DFT results

[SevenNet-l3i5 (machine-learned potential)] Ru7Co in P4/mmm, No. 123, +1.6% strain applied along the [001] axis: E_strained − E_unstrained = 1.604 meV per atom, uniaxial tensile stress (negative in compression) = 2.447 GPa
[PBE+D3(BJ)] ordered W0.5Mo0.5SSe in P-6m2, No. 187: hole conductivity effective mass (directional harmonic mean) = 0.753 m_0, Voigt–Reuss–Hill shear modulus = 45.86 GPa, VRH-averaged elastic modulus E = 109.7 GPa, elastic stiffness coefficient c11 = 218.1 GPa, elastic stiffness coefficient c12 = 45.41 GPa
[DFT-PBE] HfMoS4 in P-4m2, No. 115, at the lattice parameters of HfZrS4: highest spin moment of any atom = 1.821 μB
[DFT-PBEsol] Fe2CoPt2Ir3 in Pmm2, -3% biaxial strain in the (010) plane: N(E) within ~0.2 eV of EF = 1.150 states/eV per atom, spin polarization P close to the Fermi level = -2.63 %, highest spin moment of any atom = 2.725 μB, average in-plane stress (tensile positive) = -14.24 GPa
[RPBE] ordered PbS0.25Se0.75 in I4/mmm, No. 139, +2.25% strain applied along the [001] axis: calculated direct band gap = 0.178 eV
[PET-OMat-S+D3(BJ) (machine-learned potential)] Sc2Y2AlN5 in R3m, No. 160, at 15 gigapascals: atomic volume = 11.1 Å^3/atom
[optB88-vdW] 1T-platinum(IV) selenide in P-3m1, No. 164, biaxially strained by -0.75% in the (0001) plane (remark: doubtful: it relaxed to a cell whose proportions differ from the given one's by over 8%): N(E) within ~0.2 eV of EF = 0.157 states/eV per atom, E_strained − E_unstrained = 1.106 meV per atom, average in-plane stress (tensile positive) = -1.154 GPa
[HSE06@PBE] Zn4GeSiO8 in I-4, -0.75% uniaxial strain along [001]: calculated bandgap = 4.28 eV
[DFT-PBEsol] beta-trisilicon tetranitride, biaxially strained by +1.2% in the (0001) plane: static k value = 8.2 [measured: unstrained Si3N4 (β, P63/m): static permittivity = 7.9 (ceramic, 298 K)]
[DFT-PBEsol] KLiSnN2 in P-4m2, +1% biaxial strain in the (100) plane, other dimensions held: lowest optical phonon frequency at Γ (imaginary shown as negative) = 85.27 1/cm
[Stillinger-Weber (force field)] ordered Cd0.5Hg0.5Te in P3m1, No. 156, biaxially strained by +1.5% in the (0001) plane: E_strained − E_unstrained = 3.490 meV per atom, average in-plane stress (tensile positive) = 1.091 GPa
[DFT-PBE] TaNbCo3Ga in P-6m2, No. 187, -1.6% strain applied along the [0001] axis: N(E) within ~0.4 eV of EF = 1.252 states/eV per atom, E_strained − E_unstrained = 3.039 meV per atom, uniaxial tensile stress (negative in compression) = -4.546 GPa
[DFT-r2SCAN] WGeO4 in P213, No. 198: crystallographic density Dx = 5.536 g/cm^3, ⟨dNN⟩ = 1.809 angstrom, cell length a = 7.272 angstrom, minimum W–neighbor distance d_min = 1.745 angstrom
[PET-MAD-S 1.6+D3(BJ) (machine-learned potential)] hexagonal perovskite caesium magnesium chloride, biaxially strained by +1% in the (0001) plane: E_strained − E_unstrained = 0.748 meV per atom, average in-plane stress (tensile positive) = 0.417 GPa
[DFT-PBE] m-lithium zirconium oxide, (001)-plane biaxial strain: +3%, cell clamped out of plane: ⟨dNN⟩ = 2.107 angstrom, smallest first-neighbour distance of lithium = 2.074 angstrom, longest Li–X distance (X = first-shell neighbor) = 2.525 angstrom
[DFT (LDA)] Bi2ScLuO6 in P3m1: calculated bandgap = 1.62 eV